| compound | space group | functional | result |
|---|---|---|---|
| La2AgCuO2Se2 | P-4m2 | r²SCAN | average QTAIM charge of Ag 0.20 e; average QTAIM charge of La 2.05 e; average QTAIM charge of Cu 0.38 e; average QTAIM charge of O -1.35 e; average QTAIM charge of Se -0.99 e |
| InGa2Sn | P4/mmm | r²SCAN | average QTAIM charge of In 0.16 e; average QTAIM charge of Ga -0.06 e; average QTAIM charge of Sn -0.03 e |
| CuTaF6 | I4/m | r²SCAN | average QTAIM charge of Cu 0.97 e; average QTAIM charge of Ta 3.24 e; average QTAIM charge of F -0.70 e |
| ZnMnO(AsO4) | Pnma | r2SCAN+U | average QTAIM charge of Zn 1.38 e; average QTAIM charge of Mn 1.88 e; average QTAIM charge of As 2.86 e; average QTAIM charge of O -1.22 e |
| Cs2S | P63/mmc | r2SCAN+rVV10 | average QTAIM charge of Cs 0.74 e; average QTAIM charge of S -1.48 e |
| BaAg2HfF8 | P2/m | r²SCAN | average QTAIM charge of Ag 0.80 e; average QTAIM charge of Ba 1.73 e; average QTAIM charge of Hf 2.91 e; average QTAIM charge of F -0.78 e |
| Y6Mg23Sn | Fm-3m | r²SCAN | average QTAIM charge of Y 1.33 e; average QTAIM charge of Mg -0.25 e; average QTAIM charge of Sn -2.26 e |
| LuHCl | R-3m | r2SCAN+rVV10 | average QTAIM charge of Lu 1.65 e; average QTAIM charge of H -0.90 e; average QTAIM charge of Cl -0.76 e |
| Co2TiGe | P63/mmc | r²SCAN | average QTAIM charge of Co -0.58 e; average QTAIM charge of Ti 1.44 e; average QTAIM charge of Ge -0.29 e |
| MoO(P2O7) | C2/m | r2SCAN+rVV10 | average QTAIM charge of Mo 2.95 e; average QTAIM charge of P 3.90 e; average QTAIM charge of O -1.34 e |
| Y3Ni7B2 | P63/mmc | r²SCAN | average QTAIM charge of Y 1.54 e; average QTAIM charge of Ni -0.56 e; average QTAIM charge of B -0.36 e |
| H2ICl2 | C2/c | r2SCAN+rVV10 | average QTAIM charge of H 0.36 e; average QTAIM charge of I 0.02 e; average QTAIM charge of Cl -0.37 e |
| PaOBr2 | R3m | r2SCAN+rVV10 | average QTAIM charge of Pa 2.49 e; average QTAIM charge of O -1.27 e; average QTAIM charge of Br -0.61 e |
| Y5Pb3 | P63/mcm | r²SCAN | average QTAIM charge of Y 1.34 e; average QTAIM charge of Pb -2.23 e |
| Ca3Pd3Al8 | C2/m | r²SCAN | average QTAIM charge of Ca 1.31 e; average QTAIM charge of Pd -2.67 e; average QTAIM charge of Al 0.51 e |
| Y2Pd3AgAl4 | P-4m2 | r²SCAN | average QTAIM charge of Y 1.75 e; average QTAIM charge of Pd -2.59 e; average QTAIM charge of Ag -1.32 e; average QTAIM charge of Al 1.39 e |
| MnCo3 | I4/mmm | r²SCAN | average QTAIM charge of Mn 0.49 e; average QTAIM charge of Co -0.16 e |
| SrRhSn5 | P4/mmm | r²SCAN | average QTAIM charge of Sr 1.31 e; average QTAIM charge of Rh -0.85 e; average QTAIM charge of Sn -0.09 e |
| Ca2Sb2O7 | Imma | r²SCAN | average QTAIM charge of Ca 1.63 e; average QTAIM charge of Sb 3.11 e; average QTAIM charge of O -1.36 e |
| Nb2PdTe6 | C2/m | r2SCAN+rVV10 | average QTAIM charge of Pd -0.19 e; average QTAIM charge of Nb 1.26 e; average QTAIM charge of Te -0.39 e |
| C2H20GaNO14S2 | P21 | r2SCAN+rVV10 | average QTAIM charge of N -1.10 e; average QTAIM charge of H 0.47 e; average QTAIM charge of Ga 2.11 e; average QTAIM charge of C 0.26 e; average QTAIM charge of O -1.36 e; average QTAIM charge of S 4.07 e |
| YMg2Pd3 | P4/mmm | r²SCAN | average QTAIM charge of Y 1.62 e; average QTAIM charge of Mg 1.57 e; average QTAIM charge of Pd -1.59 e |
| Y6Pt5Cu | Immm | r²SCAN | average QTAIM charge of Y 1.72 e; average QTAIM charge of Pt -1.87 e; average QTAIM charge of Cu -0.99 e |
| CaFeInO4 | Cmcm | r2SCAN+U | average QTAIM charge of Ca 1.61 e; average QTAIM charge of Fe 1.79 e; average QTAIM charge of In 1.84 e; average QTAIM charge of O -1.31 e |